Compound, Case, Functional, Remark, Result
Ruddlesden–Popper (RP) compound Ba3Ti2O7, "(001) film at -2% biaxial strain, space group I4/mmm, the ideal Ruddlesden-Popper cell's axes a ≤ b, single domain at 0 K and fixed strain", LDA, the same calculation in r2SCAN+rVV10 missed its lab check, through-thickness large-signal dielectric constant κ for a ±1 MV/cm field swing 33.4; P_ind normal to the film (E = 1 MV/cm) 2.87 μC/cm2; out-of-plane energy storage density at 1 MV/cm 1.43 J/cm³
Hf-doped anatase TiO2 (1 Hf replacing Ti per 8 f.u.), "(101) film at -2% biaxial strain, space group Cm, the ideal anatase cell's axes, single domain at 0 K and fixed strain", PBEsol, "the same calculation in r2SCAN+rVV10 missed its lab check; the cell is polar, so this may be a frozen ferroelectric's response", through-thickness large-signal dielectric constant κ for a ±1 MV/cm field swing 78.5; through-thickness polarization induced by a 1 MV/cm field (polarity with the weaker response) 5.86 μC/cm2; stored energy density at an out-of-plane field of 1 MV/cm in the stiffer direction 2.81 J/cm³
rutile cell of 16 TiO2 formula units in which germanium replaces 1 of the titanium atoms, "stress-free, space group Fmmm, the ideal rutile cell's axes a ≤ b, single domain at 0 K and fixed strain", PBEsol, the same calculation in r2SCAN+rVV10 missed its lab check; undoped rutile TiO2 comes out much too soft, relative permittivity ε_r in the c direction from the D–E chord between ±1 MV/cm 291; polarization change ΔP along c under an applied field of 1 MV/cm 25.65 μC/cm2; ESD at 1 MV/cm along c 9.54 J/cm³
perovskite GdScO3, "(001) film at -1% biaxial strain, space group P21/m, pseudocubic axes a ≤ b, single domain at 0 K and fixed strain", PBEsol, not checked against measurements, through-thickness large-signal dielectric constant κ for a ±1 MV/cm field swing 26.1; P_ind normal to the film (E = 1 MV/cm) 2.22 μC/cm2; out-of-plane energy storage density at 1 MV/cm 1.11 J/cm³